DFT results

When the reaction Me-amd* → CH3NC(CH3)NCH2* + H* on Ru/Si-terminated CsCl-type RuSi(110) (Me-amd: N,N'-dimethylacetamidinate) is calculated with harmonic transition-state theory on optB88-vdW//rev-vdW-DF2 (remark: the same calculation in rev-vdW-DF2 missed its lab check on barriers), the log10 of the forward rate constant in s⁻¹ (200 °C) is 2.4, the log10 of the forward rate constant in s⁻¹ (300 °C) is 4.3, the log10 of the forward rate constant in s⁻¹ (400 °C) is 5.6 and the log10 of the backward rate constant in s⁻¹ (300 °C, per site at unit coverages) is 6.2.
When Zn(C2H5)2/Ta(110) (clean surface) (coverage 0.81 per nm², intact) is calculated with r2SCAN+rVV10 (remark: at best metastable, as a reacted form is lower in r2SCAN+rVV10), the net Bader charge on the adsorbate is -0.62 e and the work function change on adsorption is -0.38 eV.
When an O atom (bonded to 1 Ga and 3 Zn; 3.55 Å from the defect) at interstitial H (charge +1; as a hydroxyl; nearest metals Ga at 2.4 Å, Zn at 2.5 Å, Zn at 2.6 Å, Ga at 2.8 Å and Zn at 3.1 Å) in amorphous GaZnO_x (Ga/Zn = 1/2) is calculated with HSE06 on r2SCAN geometries (remark: such values missed their lab check; a learned potential made the glass), the quadrupole coupling C_Q of ¹⁷O is -2.72 MHz.
When Rh(C2H4)2(acac) adsorbed on the Rh(111) surface (acac: acetylacetonate) is calculated with rev-vdW-DF2 (remark: this method missed its lab check), the adsorption energy (negative if bound) is -2.46 eV and the formation energy (against Rh(s), CH4(g), H2O(g) and H2(g)) is 7.63 eV.
When gaseous Si(OEt) (name: ethoxosilicon) is calculated with binary-encounter-Bethe (BEB) theory on Hartree-Fock orbitals with an ωB97M-V threshold (remark: not checked against measurements), the total electron-impact ionization cross section at 8 eV is 0.470 Å², the total electron-impact ionization cross section at 10 eV is 1.01 Å², the total electron-impact ionization cross section at 12 eV is 1.51 Å², the total electron-impact ionization cross section at 15 eV is 2.53 Å², the total electron-impact ionization cross section at 20 eV is 4.64 Å² and the total electron-impact ionization cross section at 30 eV is 7.69 Å².
We ran r2SCAN+rVV10//rev-vdW-DF2 on SiHCl3(ads) → SiCl3(ads) + H(ads) on Si-terminated IrSi(011) (axes b < a < c) (remark: not checked against measurements) and found that its reaction energy (each species adsorbed separately) is -1.67 eV.
When the reaction C2* → 2 C* on Si/Ti-terminated C54-TiSi2(131) (axes a < b < c) is calculated with rev-vdW-DF2 (remark: the saddle has no imaginary mode on a rigid slab; the surface itself rearranges; a much lower path may exist), the C-C distance in the transition state (breaking bond) is 2.20 Å, the net Bader charge on the adsorbate in the transition state is -3.82 e and the zero-point correction to the forward barrier is -0.05 eV.
We ran HSE06 on r2SCAN geometries on an In atom (bonded to 5 O and 1 H; to 6 O without the defect; 2.21 Å from the defect) at an O vacancy holding one H (charge +1; as H on metal; the missing O was bonded to 3 In and 1 Zn; nearest metals In at 2.1 Å, In at 2.3 Å, In at 2.4 Å, Zn at 2.4 Å and Zn at 3.0 Å) in am-InGaZnO4 (remark: such values missed their lab check, which had only other elements; a learned potential made the glass) and found that its quadrupole coupling C_Q of ¹¹⁵In is 223 MHz.
When an isolated pair of neutral P and Ru atoms (lowest electronic state found, relative to the separate atoms) is calculated with scalar-relativistic PBE0 (remark: not checked against measurements), the interaction energy (1.1 Å apart) is 60.15 eV, the interaction energy (1.2 Å apart) is 35.97 eV, the interaction energy (1.3 Å apart) is 20.79 eV, the interaction energy (1.4 Å apart) is 11.24 eV, the interaction energy (1.5 Å apart) is 5.214 eV and the interaction energy (1.6 Å apart) is 1.466 eV.
We ran RPBE//r2SCAN+rVV10 on the reaction O-H* + SiMe3(NMe2) → O-SiMe3* + HNMe2 (first ligand exchange) on hydroxylated HfO2 (monoclinic) (001), 7.6 bridging OH/nm^2 (1.06 nm² cell) (remark: not checked against measurements) and found that its adsorption energy before reaction (negative if bound) is 0.21 eV, its reaction energy (from the separated reactants to the separated products) is -0.33 eV, its reaction energy (from the separated reactants to the adsorbed products, before desorption) is -0.11 eV and its desorption energy of the gaseous product is -0.23 eV.
We ran RPBE//rev-vdW-DF2 on the reaction O2* → 2 O* on Si-terminated Mo5Si3(110) (remark: not checked against measurements) and found that its reaction energy (each species adsorbed separately) is -4.03 eV.
We ran HSE06//r2SCAN+rVV10 on a-TiO2(101) (a = anatase), initially bare, with 2.6 O per nm² each replaced by 2 F (1.16 nm² cell) and found that its shift of the vacuum level from the unmodified surface (against the potential deep in the slab) is 1.12 eV.
When 3C-SiC (space group F-43m) doped with 3.0×10²¹ cm⁻³ Te occupying 6.25% of the C sites (periodic array of neutral dopants, at the undoped r2SCAN lattice, no spin-orbit coupling) is calculated with TASK on r2SCAN geometries (remark: not checked against measurements), the shift on doping of the lowest level into which the conduction band edge splits is -1.757 eV, the spectral weight of the lowest level into which the conduction band edge splits is 31 %, the shift on doping of the second-lowest level into which the conduction band edge splits is 0.118 eV and the spectral weight of the second-lowest level into which the conduction band edge splits is 66 %.
When Ni on Si's site in 4H-SiC (P63mc) (4H polytype, charge -1, spin 3/2, on the hexagonal site of Si, about C3v symmetry, nucleus: Ni with 4 C at 1.97 to 1.99 Å, part of the defect and with the most spin) is calculated with r2SCAN on HSE06 geometries (remark: not checked against measurements), the quadrupole coupling eQVzz/h of ⁶¹Ni is 1.23 MHz.
When a 3-atom iridium cluster supported on monolayer PtSe2 in the 1T phase (lowest form found, unreacted with the surface) is calculated with GGA-PBEsol (remark: the same calculation in r2SCAN+rVV10 missed its lab check; rests on an intact structure that is metastable against reacting with the surface), the binding energy per atom against isolated adatoms (positive if bound) is 1.30 eV, the energy to detach one atom as an isolated adatom is 2.46 eV, the energy per atom relative to the bulk metal is 3.31 eV and the binding energy per atom against free atoms (positive if bound) is 5.07 eV.
We ran r2SCAN on r2SCAN+rVV10 geometries on a Cl atom (bonded to Si of the surface) of reacted ZrCl4 (split into Cl3Zr (on O) and Cl (on Si)) on a-SiO2 (4.1 Si-CH3/nm²) (coverage 0.69 per nm²) (remark: one small patch, and a learned potential made the glass; other products may be lower) and found that its Bader charge of Cl (ground state) is -0.76 e, its Bader charge of Cl (with the core hole, counting its charge) is 0.02 e and its adsorbate's gain of Bader electrons with the core hole (which overstates the charge transfer) is 0.17.